gas-phase reaction B(NEtMe)3 + HF → BF(NEtMe)2 + HNEtMe by r2SCAN-D4//PBE0-D3(BJ) (remark: not checked against measurements; the barrier from the reactants' complex may be much higher) => ΔH^‡ at 298 K for one step, referenced to isolated reactants 33.6 kJ mol⁻¹
adsorbed tin cluster of 5 atoms on clean distorted cubic TaN(100), lowest in energy among the heaped or upright isomers by DFT-PBEsol (remark: a soft, vacancy-free slab, unlike the real crystal) => shortest Sn-Sn bond length in the cluster 2.86 Å, nearest-neighbour distance to surface N 2.35 Å, net atomic charge summed over the cluster, Bader method -0.40 e, sum of the Hirshfeld spin moments of the cluster atoms 0.0 μB, adhesion energy from a single-point free-cluster reference at the supported geometry (positive if bound) 5.74 eV